Calculated properties

CH3N3O2Se (space group P-1, No. 2), under 8 GPa pressure by rVV10 -> volume 9.4 Å³/atom